Computed values

- c-Si, Hᵢ-Pt_Si, minimum-energy configuration at every charge state: HSE06 hybrid DFT defect relaxation volume in charge state +1 at EF = E_VBM 0.9 Å^3, defect relaxation volume in charge state +1 at EF = E_CBM -1.9 Å^3, (dE_f/dε_∥)_min over orientations, (001) biaxial strain, tension positive, q = +1, EF = E_VBM -89 meV/%, maximum dE_f/dε over defect orientations for biaxial tensile strain in the (001) plane, q = +1, EF at the VBM 34 meV/%, lowest slope of formation energy vs. tensile strain among defect orientations, uniaxial stress along [110], charge +1, Fermi level at the valence band maximum -115 meV/%, max. dE_f/dε over orientations (uniaxial stress ∥ [110], tensile ε > 0, q = +1, EF = E_VBM) 32 meV/%
- oxygen interstitial near the heterointerface of an amorphous ZrO₂ film on amorphous SiO₂, depth of 0.8 Å in amorphous ZrO₂ from interface 1, 2 O neighbor(s) in charge state +2, 3 Zr neighbor(s) in charge state -2, EF = E_VBM of a-ZrO₂, referenced to molecular O₂: r2SCAN meta-GGA (remark: one site in one model; the defect moves or rebonds away from this site; not converged with the cell's size; its depth differs with its charge; not checked against measurements) formation energy (q = -2) 2.73 eV
- amorphous indium-zinc oxide (1:5 In:Zn), Zn atom (bonded to 4 O; 2.99 Å from the defect) at interstitial H (charge -1; as a hydroxyl; nearest metals Zn at 2.4 Å, Zn at 2.5 Å, Zn at 2.7 Å, Zn at 2.8 Å and Zn at 2.8 Å): r2SCAN meta-GGA (remark: such values missed their lab check; a learned potential made the glass; it may ionize in a larger cell; metals trap two of the electrons, and in HSE06 such forms are almost never as stable as charge +1; the sign means little, as η is near 1) ⁶⁷Zn NQCC (C_Q) 16.3 MHz, electric field gradient asymmetry parameter 0.90
- a single B adatom on W(100): r2SCAN+rVV10 (remark: the slab's magnetism may be an artefact) adatom–W bond length (shortest) at the most stable site 2.25 Å, adatom height at the lowest-energy site, relative to the outermost atom of the clean surface 0.71 Å, net Bader charge at the lowest-energy adsorption site -1.08 e, unsigned Hirshfeld spin moment of the adatom in its ground-state adsorption site 0.00 Bohr magnetons
- gaseous InH2(NEtMe), name: (ethylmethylamido)dihydridoindium: G0W0@ωB97X-D3(BJ)//ωB97X-D3(BJ) (remark: not checked against measurements) electron binding energy of occupied level 14, numbered downward from the highest with degenerate levels taken together 23.8 eV, electron binding energy of occupied level 15, numbered downward from the highest with degenerate levels taken together 24.2 eV, electron binding energy of occupied level 16, numbered downward from the highest with degenerate levels taken together 24.3 eV, electron binding energy of occupied level 17, numbered downward from the highest with degenerate levels taken together 27.2 eV
- reactant complex of the gas-phase reaction Hf(N(CH3)2)3Cp + Si(NH2)4 → Hf(N(CH3)2)2(NH2)Cp + Si(NH2)3(N(CH3)2), singlet; second reactant: a molecular model of an amino group; surface modeled: silicon nitride: PW6B95-D3(BJ)//ωB97X-D3(BJ) (remark: not checked against measurements) enthalpy minus the summed enthalpies of the isolated reactants, all at 298 K -29.1 kJ mol⁻¹
- Ti(N(CH3)2)3Cp adsorbed on Si-terminated C54-TiSi2(111) precovered with 2.8 (Cp) per nm², slab cell with a surface area of 1.82 nm²: rev-vdW-DF2 (remark: this method missed its lab check on clean surfaces) E_form vs. Ti(N(CH₃)₂)3Cp(g) -0.69 eV
- amorphous InGaZnO4 (cooled at 3 K/ps), O atom (bonded to 3 In and 1 Ga at 1.99 to 2.23 Å), defect-free, quenched sample 6: r2SCAN with semicore states (remark: such values missed their lab check; a learned potential made the glass) nuclear quadrupole coupling constant C_Q of ¹⁷O 2.55 MHz
- Au [Fm3̄m], Mg substituting for Au at the (111) coherent twin boundary: r2SCAN (VASP) (remark: not checked against measurements) segregation energy at the site closest to the fault plane (negative = bound) -0.003 eV, segregation energy at the lowest-energy site near the fault (negative = bound) -0.007 eV
- single Al adatom on bare CoSi2(111), ending in a Si-Co-Si trilayer: r2SCAN+rVV10 adatom–Si bond length (shortest) at the most stable site 2.47 Å, adatom height at the lowest-energy site, relative to the outermost atom of the clean surface 0.88 Å, net Bader charge at the lowest-energy adsorption site 1.75 e, unsigned Hirshfeld spin moment of the adatom in its ground-state adsorption site 0.00 Bohr magnetons
- aqueous conversion of [WO2(C2H3O2)2(OH)(H2O)]⁻ (distorted octahedral, singlet, ligand bound by 2 carboxyl O) to [WO2(C2H3O2)2(OH)]⁻ (octahedral, singlet, ligand bound by 3 carboxyl O), balanced by liquid water; ligand, in any protonation state: acetate: LC-ωPBE-D3(BJ)/SMD//B3LYP-D4 with no outer waters (remark: not checked against measurements) standard Gibbs energy difference (products − reactants) at 25 °C -15.3 kJ mol⁻¹
- Ni₃Si [Pm3̄m], Re_Si center: optB86b-vdW on r2SCAN geometries (remark: not checked against measurements) dissolution energy of Re with elemental bulk Re and Si as reference states 2.19 eV
- amorphous SiO₂ slab with 2.1 –OSiMe3/nm² and 2.1 OH/nm² on its surface, C atom (in C11H20O2; bonded to 3 H and C; one of 6 alike) of reacted 2,2,6,6-tetramethyl-3,5-heptanedione (enol) (turned into C12H23O2 (with CH3 from the slab, on Si)), at a coverage of 0.69/nm²: PBEsol ΔSCF on r2SCAN+rVV10 geometries (remark: its lab check passed, but had no case like this; one small patch, and a learned potential made the glass; the surface is metastable, as it has a lower form; other products may be lower) C 1s core ionization energy (relative to the vacuum level of the surface with no adsorbate, calibrated using one experimental peak) 289.37 eV
- amorphous In-Ga-Zn-O (In:Ga:Zn = 1:2:1), O atom (bonded to 1 Ga and 3 Zn; 3.39 Å from the defect) at an O vacancy (charge +2; the missing O was bonded to 2 Ga and 2 Zn; nearest metals Ga at 2.1 Å, Zn at 2.2 Å, Zn at 2.5 Å, Ga at 2.6 Å and Ga at 3.4 Å): LAK on r2SCAN geometries (remark: such values missed their lab check; a learned potential made the glass) nuclear quadrupole coupling constant C_Q of ¹⁷O -2.91 MHz
- atomic H adsorbed on Ru/Si-terminated CsCl-type RuSi(110) precovered with 10.3 Si per nm², slab cell with a surface area of 0.97 nm²: RPBE//rev-vdW-DF2 (remark: the same calculation in rev-vdW-DF2 missed its lab check on clean surfaces) formation energy relative to H₂(g) -0.28 eV, ΔΔE_ads vs. clean surface (positive = weaker binding) -0.19 eV
- beta-N₄Si₃ [P6₃/m], Si_N-Mg_Si, N site type: 3 × Si at mean 1.74 Å, spin polarization 1 μB at q = +2 and 0 μB at q = +1, metastable minimum used for q = +1: HISS (remark: it has rearranged away from the named sites) configuration-coordinate difference ΔQ between the q = +2 and q = +1 equilibrium geometries 2.29 amu^½ Å, maximum displacement of any atom between the q = +2 and q = +1 geometries 0.23 Å